Computed values

According to MACE-MPA-0 (machine-learned potential), CaB$_{2}$SiO$_{6}$ in #148 has a volume of 9.7 Å³ per atom.

According to GGA-PBEsol, Sn3Ge2C in I-4m2 (-1% uniaxial strain along [001]) has a volume of 23.8 Å³ per atom.